amorphous-phase HfO2, one H2 molecule, at the TS, bottleneck of one cell, d(center–nearest atom) = 1.46 Å in the unperturbed host, guest–host d_min = 1.70 Å for H···O by r²SCAN+rVV10 (remark: a learned potential made the glass; bonds of the glass change; for the intact gas, which may also react with the glass; the gas reacts beyond the saddle; a lower path may be missing) -> harmonic wavenumber of the guest with the glass held still (highest mode) 4100 cm-1, harmonic wavenumber of the guest with the glass held still (2nd highest mode) 1300 cm-1, harmonic wavenumber of the guest with the glass held still (3rd highest mode) 1040 cm-1, harmonic wavenumber of the guest with the glass held still (4th highest mode) 900 cm-1, harmonic wavenumber of the guest with the glass held still (5th highest mode) 450 cm-1
methylated amorphous SiO2 (a model of SiOCH), with 2.8 Si-CH3 and 1.4 OH per nm², inhibitor layer of (dimethylamino)dimethyl(octyl)silane (bound by SiMe2(nOct)(NMe2) + H* → SiC10H23* + C2H7N), 1.45 nm² cell by r²SCAN+rVV10 (remark: this method missed its lab check on layers' densities and losses; one more molecule would fit; one patch of a glass that a learned potential made; the slab may have a lower form) -> reaction energy per added molecule (from 0 to 0.7 per nm²) -1.31 eV, reaction energy per added molecule (from 0.7 to 1.4 per nm²) -0.16 eV